Relaxed structures from a DFT study of Si2H6 adsorbed on Si-terminated NbSi2(10-12) precovered with 6.5 Br per nm²

They can include metastable forms and reference structures, such as a clean host or a free molecule. Learned potentials proposed many of the starting structures, and made any amorphous part.

A slab (Br10H6Nb27Si62), relaxed in rev-vdW-DF2 with the first 45 atoms held:
105
Lattice="14.3393 0 0 -4.658 10.7008 0 0 0 27.5" pbc="T T F"
Si 10.837 1.617 6
Si 6.56 2.243 6.037
Si -0.275 5.184 6
Si 9.787 5.81 6.037
Si 2.952 8.751 6
Si -1.325 9.377 6.037
Si 13.782 0.504 6.487
Si 2.67 4.071 6.487
Si 5.897 7.638 6.487
Nb 8.364 0.541 6.881
Si 4.105 1.081 6.863
Nb 11.592 4.108 6.881
Si 7.332 4.648 6.863
Nb 0.479 7.674 6.881
Si 10.559 8.215 6.863
Nb 0.284 2.986 7.313
Nb 3.511 6.553 7.313
Nb 6.738 10.12 7.313
Nb 1.702 0.082 7.744
Nb 4.929 3.648 7.744
Nb 8.156 7.215 7.744
Si 9.119 3.031 7.763
Si -1.993 6.598 7.763
Si 1.234 10.165 7.763
Si 12.238 1.901 8.138
Si 1.126 5.468 8.138
Si 4.353 9.035 8.138
Si 6.803 2.023 8.588
Si 2.526 2.649 8.626
Si 10.03 5.59 8.588
Si 5.753 6.216 8.626
Si -1.082 9.157 8.588
Si 8.981 9.783 8.626
Si 9.748 0.911 9.076
Si -1.364 4.478 9.076
Si 1.863 8.045 9.076
Nb 4.331 0.947 9.47
Si 0.071 1.487 9.451
Nb 7.558 4.514 9.47
Si 3.298 5.054 9.451
Nb 10.785 8.081 9.47
Si 6.525 8.621 9.451
Nb 10.589 3.393 9.901
Nb -0.523 6.96 9.901
Nb 2.704 10.526 9.901
Nb 12.007 0.491 10.268
Si 5.077 3.423 10.326
Nb 0.898 4.079 10.341
Si 8.323 7.002 10.324
Nb 4.13 7.628 10.29
Si -2.803 10.583 10.349
Si 8.208 2.3 10.705
Si 11.389 5.874 10.687
Si 0.337 9.412 10.717
Si 1.756 6.682 11.119
Si 4.959 10.202 11.136
Si 12.847 3.072 11.199
Si 5.96 5.984 11.206
Si 9.169 9.566 11.239
Si 2.671 2.42 11.269
Si 8.935 4.894 11.745
Si 5.74 1.317 11.751
Si -2.144 8.454 11.77
Nb 0.235 1.378 12.034
Nb 3.567 4.993 11.965
Si -0.821 5.412 12.017
Nb 6.735 8.521 11.986
Si 2.607 8.99 12.105
Si 10.428 1.832 12.158
Nb 3.39 0.184 12.437
Nb 6.572 3.785 12.425
Nb 9.802 7.36 12.437
Nb 8.007 0.788 12.841
Nb 11.165 4.383 12.829
Si 12.207 0.199 12.864
Si 4.447 7.513 12.88
Nb 0.168 7.869 12.865
Si 1.267 4.91 12.981
Si 4.232 2.768 13.098
Si 7.431 6.341 13.13
Si -3.641 9.913 13.143
Si 8.852 3.116 13.503
Si -2.227 6.664 13.514
Si 1.058 10.195 13.488
Si 5.245 9.904 13.749
Si 12.486 2.376 13.819
Si 2.405 6.83 13.946
Br 0.682 2.94 14.345
Br 6.411 5.144 14.905
Br 9.762 8.674 14.936
Br 3.573 1.437 14.962
Br 9.905 4.19 15.307
Br -1.011 7.51 15.333
Br 6.922 0.294 15.352
Br 5.582 9.205 15.91
Br 12.318 1.569 15.989
Br 2.734 6.355 16.147
H -0.73 4.636 16.66
H 1.007 1.48 17.572
H 2.601 3.304 17.57
Si -0.378 4.338 18.079
Si 1.367 2.775 18.227
H 0.048 5.613 18.735
H -1.594 3.827 18.779
H 1.679 2.508 19.664

A slab (Br10H6Nb27Si62), relaxed in rev-vdW-DF2 with the first 45 atoms held:
105
Lattice="14.3393 0 0 -4.658 10.7008 0 0 0 27.5" pbc="T T F"
Si 10.837 1.617 6
Si 6.56 2.243 6.037
Si -0.275 5.184 6
Si 9.787 5.81 6.037
Si 2.952 8.751 6
Si -1.325 9.377 6.037
Si 13.782 0.504 6.487
Si 2.67 4.071 6.487
Si 5.897 7.638 6.487
Nb 8.364 0.541 6.881
Si 4.105 1.081 6.863
Nb 11.592 4.108 6.881
Si 7.332 4.648 6.863
Nb 0.479 7.674 6.881
Si 10.559 8.215 6.863
Nb 0.284 2.986 7.313
Nb 3.511 6.553 7.313
Nb 6.738 10.12 7.313
Nb 1.702 0.082 7.744
Nb 4.929 3.648 7.744
Nb 8.156 7.215 7.744
Si 9.119 3.031 7.763
Si -1.993 6.598 7.763
Si 1.234 10.165 7.763
Si 12.238 1.901 8.138
Si 1.126 5.468 8.138
Si 4.353 9.035 8.138
Si 6.803 2.023 8.588
Si 2.526 2.649 8.626
Si 10.03 5.59 8.588
Si 5.753 6.216 8.626
Si -1.082 9.157 8.588
Si 8.981 9.783 8.626
Si 9.748 0.911 9.076
Si -1.364 4.478 9.076
Si 1.863 8.045 9.076
Nb 4.331 0.947 9.47
Si 0.071 1.487 9.451
Nb 7.558 4.514 9.47
Si 3.298 5.054 9.451
Nb 10.785 8.081 9.47
Si 6.525 8.621 9.451
Nb 10.589 3.393 9.901
Nb -0.523 6.96 9.901
Nb 2.704 10.526 9.901
Nb 12.004 0.495 10.277
Si 5.084 3.42 10.334
Nb 0.9 4.077 10.337
Si 8.319 6.996 10.319
Nb 4.126 7.64 10.299
Si -2.791 10.595 10.363
Si 8.211 2.285 10.735
Si 11.397 5.872 10.674
Si 0.345 9.428 10.725
Si 1.756 6.686 11.123
Si 4.954 10.203 11.142
Si 12.846 3.069 11.202
Si 5.949 5.987 11.205
Si 9.168 9.578 11.243
Si 2.681 2.407 11.261
Si 5.763 1.278 11.715
Si 8.958 4.891 11.695
Si -2.137 8.475 11.747
Nb 0.237 1.382 12.045
Nb 3.566 4.977 11.96
Si -0.812 5.406 12.019
Nb 6.738 8.515 11.975
Si 10.382 1.868 12.214
Si 2.579 9.014 12.16
Nb 9.802 7.371 12.409
Nb 3.439 0.181 12.457
Nb 6.584 3.795 12.52
Nb 11.168 4.415 12.815
Nb 0.155 7.896 12.837
Si 12.178 0.203 12.871
Nb 8.025 0.82 12.88
Si 4.417 7.479 12.888
Si 1.267 4.801 12.962
Si 4.283 2.772 13.106
Si 7.471 6.334 13.146
Si -3.623 9.916 13.144
Si -2.215 6.695 13.467
Si 8.823 3.201 13.657
Si 5.188 9.786 13.728
Si 1.142 10.165 13.743
Si 12.441 2.381 13.825
H 5.905 2.816 13.947
Si 2.339 6.753 13.922
Br 0.68 2.931 14.387
Si 6.31 5.003 14.871
H 7.294 6.327 14.888
Br 9.753 8.644 14.916
Br 3.639 1.466 14.969
H 5.09 5.865 15.009
Br 9.985 4.612 15.276
Br -1.051 7.458 15.315
Br 8.367 1.569 15.508
Br 5.585 9.141 15.893
Br 12.25 1.682 16.016
Br 1.44 9.812 16.016
Br 2.564 6.138 16.112
Si 6.633 4.301 17.105
H 5.765 3.099 17.286
H 8.034 4.002 17.502
H 6.099 5.426 17.931

A slab (Br10H6Nb27Si62), relaxed in rev-vdW-DF2 with the first 45 atoms held:
105
Lattice="14.3393 0 0 -4.658 10.7008 0 0 0 27.5" pbc="T T F"
Si 10.837 1.617 6
Si 6.56 2.243 6.037
Si -0.275 5.184 6
Si 9.787 5.81 6.037
Si 2.952 8.751 6
Si -1.325 9.377 6.037
Si 13.782 0.504 6.487
Si 2.67 4.071 6.487
Si 5.897 7.638 6.487
Nb 8.364 0.541 6.881
Si 4.105 1.081 6.863
Nb 11.592 4.108 6.881
Si 7.332 4.648 6.863
Nb 0.479 7.674 6.881
Si 10.559 8.215 6.863
Nb 0.284 2.986 7.313
Nb 3.511 6.553 7.313
Nb 6.738 10.12 7.313
Nb 1.702 0.082 7.744
Nb 4.929 3.648 7.744
Nb 8.156 7.215 7.744
Si 9.119 3.031 7.763
Si -1.993 6.598 7.763
Si 1.234 10.165 7.763
Si 12.238 1.901 8.138
Si 1.126 5.468 8.138
Si 4.353 9.035 8.138
Si 6.803 2.023 8.588
Si 2.526 2.649 8.626
Si 10.03 5.59 8.588
Si 5.753 6.216 8.626
Si -1.082 9.157 8.588
Si 8.981 9.783 8.626
Si 9.748 0.911 9.076
Si -1.364 4.478 9.076
Si 1.863 8.045 9.076
Nb 4.331 0.947 9.47
Si 0.071 1.487 9.451
Nb 7.558 4.514 9.47
Si 3.298 5.054 9.451
Nb 10.785 8.081 9.47
Si 6.525 8.621 9.451
Nb 10.589 3.393 9.901
Nb -0.523 6.96 9.901
Nb 2.704 10.526 9.901
Nb 12.008 0.492 10.272
Si 5.077 3.423 10.325
Nb 0.898 4.079 10.341
Si 8.323 7.003 10.322
Nb 4.13 7.629 10.29
Si -2.803 10.583 10.351
Si 8.208 2.3 10.705
Si 11.39 5.874 10.684
Si 0.336 9.412 10.72
Si 1.755 6.684 11.118
Si 4.958 10.202 11.137
Si 12.848 3.07 11.199
Si 5.959 5.985 11.203
Si 9.171 9.567 11.241
Si 2.671 2.42 11.27
Si 8.934 4.894 11.741
Si 5.74 1.315 11.752
Si -2.144 8.455 11.773
Nb 0.236 1.379 12.038
Nb 3.568 4.995 11.963
Si -0.82 5.41 12.013
Nb 6.737 8.523 11.986
Si 2.606 8.99 12.106
Si 10.427 1.832 12.158
Nb 3.39 0.185 12.442
Nb 6.572 3.786 12.422
Nb 9.803 7.357 12.432
Nb 8.007 0.787 12.842
Nb 11.162 4.384 12.823
Si 12.207 0.203 12.869
Si 4.45 7.518 12.88
Nb 0.169 7.863 12.87
Si 1.269 4.915 12.98
Si 4.236 2.773 13.094
Si 7.429 6.34 13.127
Si -3.642 9.912 13.15
Si 8.85 3.118 13.499
Si -2.225 6.658 13.51
Si 1.056 10.192 13.492
Si 12.482 2.381 13.825
Si 5.253 9.913 13.75
Si 2.411 6.833 13.946
Br 0.681 2.958 14.355
Br 6.405 5.146 14.902
Br 9.754 8.641 14.923
Br 3.59 1.46 14.962
Br 9.894 4.207 15.297
Br -1.003 7.456 15.347
Br 6.926 0.29 15.354
Br 5.604 9.225 15.913
Br 12.315 1.631 16.014
Br 2.747 6.372 16.146
H 1.175 0.298 16.567
H 2.782 3.366 17.706
H 0.384 3.738 17.65
Si 1.179 0.648 18.018
Si 1.475 2.957 18.305
H 14.241 0.173 18.627
H -2.341 10.621 18.662
H 1.499 3.29 19.761

A slab (Br10H6Nb27Si62), relaxed in rev-vdW-DF2 with the first 45 atoms held:
105
Lattice="14.3393 0 0 -4.658 10.7008 0 0 0 27.5" pbc="T T F"
Si 10.837 1.617 6
Si 6.56 2.243 6.037
Si -0.275 5.184 6
Si 9.787 5.81 6.037
Si 2.952 8.751 6
Si -1.325 9.377 6.037
Si 13.782 0.504 6.487
Si 2.67 4.071 6.487
Si 5.897 7.638 6.487
Nb 8.364 0.541 6.881
Si 4.105 1.081 6.863
Nb 11.592 4.108 6.881
Si 7.332 4.648 6.863
Nb 0.479 7.674 6.881
Si 10.559 8.215 6.863
Nb 0.284 2.986 7.313
Nb 3.511 6.553 7.313
Nb 6.738 10.12 7.313
Nb 1.702 0.082 7.744
Nb 4.929 3.648 7.744
Nb 8.156 7.215 7.744
Si 9.119 3.031 7.763
Si -1.993 6.598 7.763
Si 1.234 10.165 7.763
Si 12.238 1.901 8.138
Si 1.126 5.468 8.138
Si 4.353 9.035 8.138
Si 6.803 2.023 8.588
Si 2.526 2.649 8.626
Si 10.03 5.59 8.588
Si 5.753 6.216 8.626
Si -1.082 9.157 8.588
Si 8.981 9.783 8.626
Si 9.748 0.911 9.076
Si -1.364 4.478 9.076
Si 1.863 8.045 9.076
Nb 4.331 0.947 9.47
Si 0.071 1.487 9.451
Nb 7.558 4.514 9.47
Si 3.298 5.054 9.451
Nb 10.785 8.081 9.47
Si 6.525 8.621 9.451
Nb 10.589 3.393 9.901
Nb -0.523 6.96 9.901
Nb 2.704 10.526 9.901
Nb 12.009 0.494 10.282
Si 5.052 3.43 10.315
Si 8.341 7.031 10.33
Nb 4.117 7.63 10.293
Si -2.805 10.572 10.343
Nb 0.902 4.082 10.356
Si 8.21 2.298 10.674
Si 11.424 5.862 10.688
Si 0.341 9.418 10.725
Si 4.97 10.17 11.124
Si 12.855 3.069 11.198
Si 5.907 5.966 11.169
Si 1.729 6.673 11.154
Si 9.192 9.565 11.169
Si 2.665 2.436 11.323
Si 5.728 1.35 11.701
Si 8.972 4.855 11.698
Si -2.137 8.408 11.662
Nb 3.556 4.985 11.972
Nb 0.237 1.347 12.062
Si 10.409 1.87 12.136
Si -0.822 5.452 12.128
Nb 6.773 8.526 12.108
Si 2.619 8.999 12.149
Nb 3.386 0.15 12.441
Nb 6.551 3.769 12.378
Nb 9.81 7.355 12.456
Nb 8 0.827 12.79
Nb 11.165 4.396 12.809
Si 12.15 0.318 12.866
Si 4.429 7.504 12.9
Nb 0.105 8.001 12.926
Si 1.274 4.745 13.021
Si 7.419 6.199 13.009
Si -3.635 9.806 13.079
Si 4.204 2.735 13.255
Si 1.086 10.326 13.435
Si 8.837 3.134 13.488
Si -2.189 6.681 13.73
Si 5.223 10.029 13.748
Si 12.486 2.43 13.9
Si 2.304 6.791 13.906
H 3.112 0.479 14.257
Br 0.75 2.782 14.389
Br 8.303 8.431 14.456
H -0.067 8.277 14.793
Si -1.174 9.574 14.817
Br 6.407 5.165 14.853
Br 6.866 0.493 15.276
Br 9.842 4.216 15.275
Br 3.995 2.828 15.555
Br -1.611 6.122 15.931
H -0.327 10.219 15.882
Br 5.366 9.459 15.965
Br 12.327 1.719 16.088
Br 2.655 6.473 16.124
H 10.367 8.173 16.215
Si -2.959 9.248 16.364
H -3.646 10.584 16.361
H -2.244 9.072 17.664

A slab (Br10H6Nb27Si62), relaxed in rev-vdW-DF2 with the first 45 atoms held:
105
Lattice="14.3393 0 0 -4.658 10.7008 0 0 0 27.5" pbc="T T F"
Si 10.837 1.617 6
Si 6.56 2.243 6.037
Si -0.275 5.184 6
Si 9.787 5.81 6.037
Si 2.952 8.751 6
Si -1.325 9.377 6.037
Si 13.782 0.504 6.487
Si 2.67 4.071 6.487
Si 5.897 7.638 6.487
Nb 8.364 0.541 6.881
Si 4.105 1.081 6.863
Nb 11.592 4.108 6.881
Si 7.332 4.648 6.863
Nb 0.479 7.674 6.881
Si 10.559 8.215 6.863
Nb 0.284 2.986 7.313
Nb 3.511 6.553 7.313
Nb 6.738 10.12 7.313
Nb 1.702 0.082 7.744
Nb 4.929 3.648 7.744
Nb 8.156 7.215 7.744
Si 9.119 3.031 7.763
Si -1.993 6.598 7.763
Si 1.234 10.165 7.763
Si 12.238 1.901 8.138
Si 1.126 5.468 8.138
Si 4.353 9.035 8.138
Si 6.803 2.023 8.588
Si 2.526 2.649 8.626
Si 10.03 5.59 8.588
Si 5.753 6.216 8.626
Si -1.082 9.157 8.588
Si 8.981 9.783 8.626
Si 9.748 0.911 9.076
Si -1.364 4.478 9.076
Si 1.863 8.045 9.076
Nb 4.331 0.947 9.47
Si 0.071 1.487 9.451
Nb 7.558 4.514 9.47
Si 3.298 5.054 9.451
Nb 10.785 8.081 9.47
Si 6.525 8.621 9.451
Nb 10.589 3.393 9.901
Nb -0.523 6.96 9.901
Nb 2.704 10.526 9.901
Nb 12.008 0.492 10.272
Si 5.077 3.423 10.326
Nb 0.898 4.078 10.34
Si 8.323 7.003 10.323
Nb 4.13 7.629 10.289
Si -2.803 10.584 10.349
Si 8.207 2.3 10.707
Si 11.389 5.874 10.685
Si 0.336 9.411 10.719
Si 1.757 6.682 11.117
Si 4.958 10.202 11.138
Si 12.847 3.07 11.199
Si 5.96 5.986 11.204
Si 9.17 9.568 11.24
Si 2.673 2.421 11.269
Si 8.933 4.894 11.743
Si 5.739 1.317 11.753
Si -2.142 8.454 11.772
Nb 0.237 1.381 12.036
Nb 3.569 4.993 11.964
Si -0.821 5.409 12.012
Nb 6.737 8.524 11.985
Si 2.606 8.989 12.104
Si 10.426 1.833 12.159
Nb 3.389 0.184 12.44
Nb 6.571 3.786 12.425
Nb 9.803 7.36 12.434
Nb 8.006 0.786 12.845
Nb 11.162 4.384 12.823
Si 12.207 0.203 12.87
Si 4.449 7.518 12.88
Nb 0.17 7.859 12.867
Si 1.268 4.903 12.975
Si 4.232 2.77 13.1
Si 7.431 6.345 13.127
Si -3.642 9.913 13.144
Si 8.849 3.118 13.504
Si -2.224 6.658 13.509
Si 1.051 10.187 13.484
Si 12.481 2.379 13.827
Si 5.253 9.91 13.753
Si 2.412 6.818 13.945
Br 0.68 2.968 14.36
Br 6.408 5.157 14.896
Br 9.771 8.665 14.936
Br 3.576 1.446 14.969
Br 6.917 0.267 15.348
Br 9.897 4.22 15.297
Br -0.996 7.451 15.344
Br 5.604 9.21 15.913
Br 12.336 1.63 16.015
Br 2.75 6.322 16.14
H 9.203 1.631 17.151
H 5.784 2.966 17.302
H 7.329 4.642 18.124
Si 6.765 3.283 18.387
Si 8.481 1.683 18.455
H 7.91 0.333 18.744
H 9.456 2.035 19.531
H 6.033 3.318 19.687

A slab (Br10H6Nb27Si62), relaxed in rev-vdW-DF2 with the first 45 atoms held:
105
Lattice="14.3393 0 0 -4.658 10.7008 0 0 0 25" pbc="T T F"
Si 10.837 1.617 6
Si 6.56 2.243 6.037
Si -0.275 5.184 6
Si 9.787 5.81 6.037
Si 2.952 8.751 6
Si -1.325 9.377 6.037
Si 13.782 0.504 6.487
Si 2.67 4.071 6.487
Si 5.897 7.638 6.487
Nb 8.364 0.541 6.881
Si 4.105 1.081 6.863
Nb 11.592 4.108 6.881
Si 7.332 4.648 6.863
Nb 0.479 7.674 6.881
Si 10.559 8.215 6.863
Nb 0.284 2.986 7.313
Nb 3.511 6.553 7.313
Nb 6.738 10.12 7.313
Nb 1.702 0.082 7.744
Nb 4.929 3.648 7.744
Nb 8.156 7.215 7.744
Si 9.119 3.031 7.763
Si -1.993 6.598 7.763
Si 1.234 10.165 7.763
Si 12.238 1.901 8.138
Si 1.126 5.468 8.138
Si 4.353 9.035 8.138
Si 6.803 2.023 8.588
Si 2.526 2.649 8.626
Si 10.03 5.59 8.588
Si 5.753 6.216 8.626
Si -1.082 9.157 8.588
Si 8.981 9.783 8.626
Si 9.748 0.911 9.076
Si -1.364 4.478 9.076
Si 1.863 8.045 9.076
Nb 4.331 0.947 9.47
Si 0.071 1.487 9.451
Nb 7.558 4.514 9.47
Si 3.298 5.054 9.451
Nb 10.785 8.081 9.47
Si 6.525 8.621 9.451
Nb 10.589 3.393 9.901
Nb -0.523 6.96 9.901
Nb 2.704 10.526 9.901
Nb 12.005 0.49 10.276
Si 5.099 3.435 10.305
Nb 0.89 4.077 10.285
Si 8.312 6.993 10.323
Nb 4.126 7.619 10.283
Si -2.783 10.575 10.348
Si 8.214 2.299 10.697
Si 11.437 5.858 10.691
Si 0.336 9.421 10.707
Si 1.725 6.611 11.132
Si 4.954 10.18 11.137
Si 2.621 2.398 11.229
Si 12.849 3.083 11.164
Si 9.133 9.548 11.223
Si 5.925 5.995 11.295
Si 5.754 1.282 11.735
Si 8.932 4.887 11.727
Si -2.145 8.434 11.751
Nb 3.541 4.954 11.974
Nb 6.737 8.503 11.992
Si -0.671 5.382 12.136
Nb 0.252 1.42 12.171
Si 10.452 1.84 12.207
Si 2.601 8.957 12.161
Nb 6.55 3.75 12.405
Nb 9.801 7.345 12.397
Nb 3.356 0.178 12.515
Nb 8.013 0.792 12.817
Nb 11.165 4.386 12.816
Nb 0.133 7.911 12.812
Si 12.221 0.169 12.88
Si 1.215 4.007 12.893
Si 4.397 7.429 12.907
Si 4.227 2.67 13.051
Si -3.686 9.85 13.09
Si 7.437 6.279 13.263
Si 8.823 3.141 13.509
Si -2.188 6.651 13.48
Si 1.052 10.207 13.507
Si 12.592 2.446 13.727
Si 2.112 6.423 13.727
Si 5.182 9.851 13.724
H 0.67 1.51 14.367
Br 5.354 3.508 14.95
Br 9.773 8.658 14.899
Br 3.175 0.207 15.2
H 2.41 3.046 15.168
Br 6.892 0.335 15.321
Br 9.941 4.172 15.28
Br -0.984 7.417 15.318
Si 1.082 2.478 15.543
H 0.116 3.625 15.466
Br 7.111 6.374 15.526
Br 12.313 1.583 15.903
Br 2.549 6.095 15.957
Br 5.403 9.455 15.959
H 0.595 0.03 17.554
Si 1.062 1.441 17.663
H 2.449 1.467 18.218
H 0.155 2.202 18.573
